crystal	system	theory	remark	E_TS − E_IS, with the adsorbed reactant as initial state [eV]	reverse E_a relative to isolated adsorbed products [eV]
CH3CH2I* → C2H5* + I* on Ru(0001) with 1.9 nm⁻² of preadsorbed 1,3-cyclohexadiene	1.59 nm² cell, chd: 1,3-cyclohexadiene	rev-vdW-DF2	this method missed its lab check on clean surfaces' barriers; further bonds break past the saddle	0.16	1.66